Calculated properties

Formula & Space group & System & Method & E_vac − EF [eV] & experimental value \\
\hline
B4Ir2Nb3 (1 0 1) surface & Immm, #71 & - & r2SCAN & 4.68 & - \\
Cu2NiTi (2 0 1) surface & Pmmn, #59 & NSP calculation & r2SCAN & 4.53 & - \\
LuNi (1 0 2) surface & Pnma, #62 & NSP calculation & r2SCAN & 3.44 & - \\
BeIr2 (0001) surface & P-3m1, #164 & - & r²SCAN+rVV10 & 5.69 & - \\
Ni7Pd (1 1 0) surface & Fm-3m, #225 & - & r2SCAN & 4.52 & - \\
Hf5Sn4 (11-20) surface & P6_3/mcm, #193 & - & r2SCAN & 4.02 & - \\
IrOsSb2Zr2 (1 1 2) surface & P-4m2, #115 & - & r2SCAN & 3.97 & - \\
Th3NiPt2 & Cmcm & (010) surface, no spin & r2SCAN & 2.78 & - \\
Ni2P4Rb (3 2 1) surface & I4/mmm, #139 & NSP calculation & PBEsol & 3.64 & - \\
PdPt5 (1 5 1) surface & Cmmm, #65 & - & r2SCAN & 5.51 & - \\
NbS (0 0 1) surface & P4/nmm, #129 & - & r²SCAN+rVV10 & 4.07 & - \\
Zn3Zr (2 2 1) surface & Pm-3m, #221 & - & r2SCAN & 3.94 & - \\
C2TiZr2 (10-12) surface & P-3m1, #164 & - & r²SCAN+rVV10 & 3.63 & - \\
C3Nb2W (20-21) surface & P-62m, #189 & - & r2SCAN & 3.45 & - \\
GeN2ScTi2 (10-10) surface & P6_3mc, #186 & - & r2SCAN & 3.19 & - \\
BaCuGa & C2/m & (100) surface & r2SCAN & 2.18 & - \\
C2Hf3Sn2 (0001) surface & R-3m, #166 & - & r2SCAN & 5.18 & - \\
Y2AlSi2 & Immm & (110) surface & r2SCAN & 3.83 & - \\
Fe3Pd5 (2 2 1) surface & Cmmm, #65 & - & r2SCAN & 4.72 & - \\
Al4GaGeTi2 (3 1 -2) surface & C2/m, #12 & - & PBEsol & 4.25 & - \\
Ca2Cu2Ni (0 1 0) surface & Cmcm, #63 & NSP calculation & r2SCAN & 2.65 & - \\
Ge3HfZr4 (1 1 1) surface & I4/mcm, #140 & - & r2SCAN & 3.96 & - \\
CoNi2V (0 0 1) surface & Cmcm, #63 & - & r2SCAN & 5.03 & - \\
α-OTi (0 1 0) surface & - & - & r2SCAN & 2.67 & OTi (phase not stated): work function = 4.7 eV (photoemission spectroscopy) \\